Calculated properties

| compound | symmetry | case | lab value | method | result |
|---|---|---|---|---|---|
| Ga3AlAs4 | P3m1 | - | - | GFN1-xTB (tight binding) | polycrystalline shear modulus in the Voigt-Reuss-Hill approximation 28.74 GPa; Young's modulus (Voigt–Reuss–Hill average) 73.34 GPa; single-crystal elastic constant C11 99.00 GPa; single-crystal elastic constant C12 39.38 GPa; single-crystal elastic constant C13 24.74 GPa; single-crystal elastic constant C33 114.9 GPa |
| SrV2Ru2O9 | Cmc2_1 | - | - | DFT-r2SCAN | net spin moment 0.14 μ_B/atom |
| zinc chromite (ZnCr2O4) | I4_1/amd | - | - | DFT (LDA) | reciprocal of the direction-averaged inverse hole effective mass 2.241 mₑ; maximum local spin moment 2.561 μB |
| β-gallium nitride | - | - | electron mass = 0.15 m_e (zincblende) | DFT-PBEsol | me* 0.14 mₑ |
| LiCaGaAs2 | P3m1 | -1.2% equibiaxial strain in (0001) | - | SevenNet-l3i5+D3(BJ) (machine-learned potential) | minimum optical phonon frequency ω_min at the Γ point (imaginary modes negative) 74.83 cm^-1 |
| YNi3GaBi | P-6m2 | - | - | DFT-PBEsol | N(E) within ~0.2 eV of EF 0.861 states/eV per atom |
| Hf2ZrTiN4 | Cm | +3% equibiaxial strain in (010) | - | DFT-PBEsol | average volume per atom 11.5 Å3/atom |
| GaAlO3 | Cm | -0.5% biaxial strain in the (001) plane | - | DFT-PBE | average volume per atom 10.2 Å3/atom |